{"compound": "a free-standing (111) film of 5 cation layers cut from monoclinic (P21/c) Hf0.5Zr0.5O2", "system": "Hf and Zr in alternate planes, in-plane lattice relaxed, with areas as cut, bare", "method": "r²SCAN+rVV10", "remark": "not checked against measurements", "surface energy per unit area (mean of both faces) [J m⁻²]": 1.6, "energy above the bulk monoclinic (P21/c) polymorph [meV per cation]": 483.8, "vacuum-level difference ΔE_vac between the two sides (absolute value) [eV]": 0.01}
{"compound": "Zn-doped rutile TiO2 with 1 Zn replacing Ti and 2 interstitial H per 8 formula units", "system": "lowest-energy config. found, stress = 0, SG Cm", "method": "HSE06 on r²SCAN+rVV10 geometries", "remark": "not checked against measurements", "theoretical bandgap energy [eV]": 4.0}
{"compound": "wurtzite-type AlN with magnesium substituted on 4.17% and tantalum on 2.08% of the cation sites", "system": "zero external stress, single Al45Mg2TaN48 SQS cell, concerted ferroelectric switching via layered hexagonal geometry", "method": "r²SCAN+rVV10", "V‡ per cation site [Å³]": 19.92, "ratio of lattice constants c/a at the transition state": 1.307, "theoretical bandgap energy (at the transition state) [eV]": 2.5}
{"compound": "CoH(PF3)3 adsorbed on Co/Si-terminated CoSi(100)", "method": "rev-vdW-DF2", "minimum bond length from adsorbed-species cobalt to surface silicon [Å]": 2.21, "shortest bond between an Co atom of the adsorbate and an Co atom of the surface [Å]": 2.72, "minimum bond length from adsorbed-species phosphorus to surface cobalt [Å]": 2.23, "minimum bond length from adsorbed-species hydrogen to surface cobalt [Å]": 1.64, "r_max(Co–P), adsorbate-internal bonds [Å]": 2.36, "r_max(F–P), adsorbate-internal bonds [Å]": 1.64}
{"compound": "yttrium replacing hafnium paired with a vacancy of oxygen at the 180-degree domain wall on (100) in polar orthorhombic (Pca21) HfO2", "system": "tetragonal mode preserved across the wall, polar layers in registry, q = +1, defect pair at (0, 0, 0) and (0.25, -0.25, -0.25) in the nonpolar parent cell, 3-fold coordinated O site, one pair per 51 Å² of wall", "method": "r²SCAN+rVV10", "shortest Y bond length at the most stable site at the domain wall [Å]": 2.16, "Bader charge of Y at its most stable site at the domain wall [e]": 2.24, "minimum Y bond length in the lower-energy domain [Å]": 2.18, "QTAIM (Bader) net charge of Y in its favored domain [e]": 2.22}
{"compound": "Co", "space_group": "P6_3/mmc, #194", "system": "Mn on Co's site at the prismatic ⟨a⟩ edge dislocation, 1/3⟨11-20⟩(1-100) slip system, line direction ξ = [0001], 1 defect per 8.2 Å of line length", "method": "r²SCAN on RPBE geometries", "remark": "this method missed its lab check in other metals; the guest's moment changes sign between sites or methods; this method wrongly puts fcc cobalt below hcp", "binding energy to the dislocation (positive = attractive) [eV]": 1.00}
{"compound": "one adsorbed Cu atom at a B-type step (triangular microfacet) of Cu(111) with an alternating Cu–Zn step edge", "method": "transition-state theory on RPBE with r²SCAN+rVV10's prefactor", "remark": "the same calculation in r2SCAN+rVV10 missed its lab check on barriers; the added element's arrangement is assumed; only a scale, as the barrier is under 3 kT", "terrace site-to-site jump frequency per path at 25 °C [s⁻¹]": 2.7e+11, "terrace site-to-site jump frequency per path at 100 °C [s⁻¹]": 4.1e+11, "terrace site-to-site jump frequency per path at 250 °C [s⁻¹]": 6.4e+11, "terrace site-to-site jump frequency per path at 400 °C [s⁻¹]": 8.3e+11}
{"compound": "amorphous Ga-Zn-O with Ga:Zn = 5:1", "system": "O atom (neighbours Ga at 1.85 Å (which has 4 O), Ga at 1.87 Å (4 O), Ga at 2.03 Å (4 O); 2.97 Å from the defect) at an O vacancy (charge +2; the missing O was bonded to 3 Ga and 1 Zn; nearest metals Ga at 1.9 Å, Zn at 2.4 Å, Ga at 2.4 Å, Ga at 2.5 Å and Ga at 3.2 Å)", "method": "r2SCAN meta-GGA", "remark": "not checked against measurements; a learned potential made the glass; without the cell's charged background, about 0.2 eV higher per unit of positive charge; with the core hole its sign may differ", "initial-state contribution to the O 1s binding energy shift from the average over O atoms in the defect-free film [eV]": 0.71, "O 1s binding energy shift without final-state effects, relative to the same atom in the absence of the defect [eV]": 1.63}
{"compound": "clean Si(001)-2×1", "system": "reaction SiH4(g) → SiH3* + H* (dissociative adsorption; SiH3 goes to the Ge atom and H to the Si atom) at neighbouring atoms of two dimers in one row (bare Si and bare Ge), 2.36 nm² cell", "method": "r²SCAN+rVV10", "remark": "a state with two lone dangling bonds may have a lower, spin-polarized form", "product-state bond length of the newly formed Si–Ge bond [Å]": 2.37, "product-state bond length of the newly formed H–Si bond [Å]": 1.49}
{"compound": "InGaZnO4 quenched into the amorphous state at 3 K ps⁻¹", "system": "O atom (bonded to 3 In and 1 Zn at 2.11 to 2.49 Å), no defects, quench #5", "method": "LAK on r²SCAN geometries", "remark": "such values missed their lab check; a learned potential made the glass", "¹⁷O quadrupolar coupling constant C_Q [MHz]": 4.69}
{"compound": "H at an interstitial site in a-Ga2O3", "system": "N = 180 atoms, sample 7", "method": "HSE06 (relaxed in HSE06) + transition-state theory with r²SCAN prefactors", "remark": "a learned potential made the glass; the activation energy is too high, to judge by measurements", "activation energy of diffusion for the defect in the +1 charge state, 100–400 °C [eV]": 1.17, "log10 of the Arrhenius prefactor of the diffusivity in cm²/s for charge +1 between 100 and 400 °C": -2.0}
{"compound": "freestanding anatase (I41/amd) TiO2 (112) slab with 6 cation layers", "system": "clean slab with optimized in-plane lattice vectors, areas as cleaved", "method": "r²SCAN+rVV10", "remark": "this method missed its lab check", "percentage change from bulk in the separation of cation layers 1 and 2 (labelled from the surface inwards, mean of upper and lower faces) [%]": -3.1, "percentage change from bulk in the separation of cation layers 2 and 3 (labelled from the surface inwards, mean of upper and lower faces) [%]": -1.1, "percentage change from bulk in the separation of cation layers 3 and 4 (labelled from the surface inwards, mean of upper and lower faces) [%]": -1.3}
{"compound": "sigma-5 (310)[001] symmetric tilt grain boundary in fcc Al with Si impurity", "system": "solute concentration at the boundary of 1 atom/1.01 nm²", "method": "r2SCAN meta-GGA", "remark": "only its sign was checked against measurements", "solute-induced change in the work of separation per solute atom in the Rice-Wang model, lowest-energy site on either fracture surface (negative = embrittling) [eV]": -0.25, "ΔW_sep per unit area with the solute on its preferred fracture surface, at the most stable site [J m⁻²]": -0.04}
{"compound": "splitting of SiBrCH3* into CH3* and SiBr* on the NbSi2(10-12) surface with silicon as the outermost layer", "method": "optB88-vdW//rev-vdW-DF2", "remark": "the same calculation in rev-vdW-DF2 missed its lab check", "forward activation barrier from the adsorbed reactant [eV]": 1.21}
{"compound": "unpassivated a-Al2O3 slab without adsorbates", "system": "reaction MoOCl4 → MoOCl3* + Cl*, at a gas pressure of 10 Pa, in a 1.11 nm² simulation cell", "method": "transition-state theory on rev-vdW-DF2//r²SCAN+rVV10", "remark": "this method missed its lab check on sticking probabilities; one patch of a glass that a learned potential made", "log10 of the reverse rate constant in s⁻¹ at 250 °C": -2.6, "log10 of the reactive sticking coefficient at 250 °C": 0.0}
{"compound": "SiO2 on Si(001) (model 2)", "system": "Si atom (bonded to 1 H at 1.47 Å, 1 O at 1.66 Å and 2 Si at 2.37 to 2.38 Å; bonded to the added H; 2.6 Å into the Si from the interface) at a regular Si-Si bond with added H and OH (charge 0; 0.6 Å into the Si from the interface) in a stack", "method": "HSE06 ΔSCF", "remark": "atoms' shifts narrowly missed their lab check; one small model of the interface; the frozen core made Si's shifts 12% too large in test molecules", "Si 2p binding energy shift with respect to the average in the interior of defect-free silicon [eV]": 0.99}
{"compound": "gas-phase dissociative electron attachment e⁻ + ScHEt2 → ScHEt + C2H5⁻", "method": "PBE0-D3(BJ)//ωB97X-D3(BJ)", "remark": "not checked against measurements", "E_th (thermochemical, 0 K) [eV]": 3.15}
{"compound": "P2 adspecies on the Si-terminated (011) surface of IrSi (cell axes b < a < c)", "method": "r²SCAN+rVV10//rev-vdW-DF2", "remark": "the same calculation in rev-vdW-DF2 missed its lab check", "ΔE_form (ref. PH3(g) and H2(g)) [eV]": -2.15}
{"compound": "gaseous benzaldehyde", "system": "C atom (bonded to H and 2 C; C-C 1.39 Å), isolated gas-phase molecule", "method": "r²SCAN ΔSCF on r²SCAN+rVV10 geometries", "E_B(C 1s) (E_vac = 0, calibrated to one experimental line) [eV]": 290.76, "C 1s binding energy shift relative to C bonded to 4 H in gas-phase CH4 [eV]": -0.08, "initial-state term of ΔE_B(C 1s) relative to C attached to 4 H in CH4 gas [eV]": 1.36, "screening term in ΔE_B(C 1s) relative to C bound to 4 H in CH4(g) [eV]": -1.44}
{"compound": "CaMgSi2O6 with an amorphous structure", "system": "reaction Ca-O + H2O → Ca-OH + H-O of one molecule with one Ca-O bond, at one 2.56 Å bond picked as typical, with the attacked Ca bonded to 7 O, and the leaving O to 1 Si, 1 Mg and 2 Ca at angles of 92°, 93° and 96° to the bond", "method": "PBE0-D3(BJ) on r²SCAN+rVV10 geometries", "remark": "a learned potential made the glass; the molecule falls apart with no barrier", "theoretical product-state energy gap of the cell at the Gamma point [eV]": 6.57}
{"compound": "H_i in a-In-Ga-Zn-O (In:Ga:Zn = 3:1:2)", "system": "N = 168 atoms, sample 3", "method": "HISS", "remark": "a learned potential made the glass; not checked against measurements", "+1/-1 charge-state transition level measured downward from the CBM (each charge at its preferred site, non-hydride configurations excluded at -1) [eV]": -0.73, "depth of the thermodynamic transition level ε(+1/-1) below the CBM, using the most stable site for each charge [eV]": -0.61}
{"compound": "amorphous In-Ga-Zn-O (In:Ga:Zn = 5:1:6)", "system": "Zn atom (bonded to 4 O; 3.15 Å from the defect) at an O vacancy holding one H (charge -1; as H on metal; the missing O was bonded to 1 In, 1 Ga and 1 Zn; nearest metals In at 1.7 Å, In at 2.0 Å, In at 2.3 Å, Zn at 2.3 Å and Zn at 3.7 Å)", "method": "HSE06 on r²SCAN geometries", "remark": "such values missed their lab check; a learned potential made the glass; the structure isn't a minimum in HSE06; metals trap two of the electrons, and in HSE06 such forms are almost never as stable as charge +1", "zinc-67 quadrupolar coupling C_Q [MHz]": 42.3}
{"compound": "polar orthorhombic (Pca21) ZrO2 with Sc on 18.8% of the cation sites and compensating vacancies on 4.69% of the O sites", "system": "stress-free, one quasi-random Zr26Sc6O61 cell, uniform polarization reversal through the tetragonal structure", "method": "DFT (PBEsol)", "remark": "the same calculation in r2SCAN+rVV10 missed its lab check; a more distorted form of the stress-free polar phase is lower; real films switch at far lower fields", "intrinsic switching field from the maximum slope of the energy path, forward [MV/cm]": 4.5, "ideal coercive field from the steepest point of the switching energy profile, backward [MV/cm]": 3.0}
{"compound": "CHBr⁻(g) → CH⁻(g) + Br(g)", "method": "ωB97M-V//ωB97X-D3(BJ)", "remark": "not checked against measurements", "ΔE of dissociation at 0 K [eV]": 3.49}